Calculated properties

When atomic Ti adsorbed on Si/Ti-terminated C54-TiSi2(131) (axes a < b < c) is calculated with r2SCAN+rVV10//rev-vdW-DF2 (remark: the same calculation in rev-vdW-DF2 missed its lab check), the formation energy (against Ti(s)) is 0.21 eV.